Formula, System, Functional, Remark, Segregation energy from the tenth atomic layer to the second atomic layer (negative if favourable) [eV], Segregation energy from the tenth atomic layer to the fourth atomic layer (negative if favourable) [eV], Segregation energy from the tenth atomic layer to the sixth atomic layer (negative if favourable) [eV], Segregation energy from the tenth atomic layer to the eighth atomic layer (negative if favourable) [eV]
H-covered GaP(001)-2×2, "neutral Be atom on Ga's site, one H on each dimer, 1.18 nm² cell", r2SCAN+rVV10, this method missed its lab check; may include the trapping of the dopant's carrier, 0.09, -0.11, 0.03, -0.01